First-principles data

1. ferroelectric orthorhombic hafnium oxide, complex formed by a Ti substitutional on Hf and H at an interstitial site, charge -3, spin 1, about C1 symmetry, nucleus: Hf with 7 O at 2.05 to 2.22 Å, 3.46 Å from the atom with the most spin: PBEsol on HSE06 geometries (remark: hardly checked against measurements for such a metal; the electron may be partly the host's own; the isotropic part lacks core polarization) ¹⁷⁷Hf Fermi contact hyperfine interaction 7.00 MHz, dipolar ¹⁷⁷Hf hyperfine coupling constant T (A∥ = a_iso + 2T) -0.24 MHz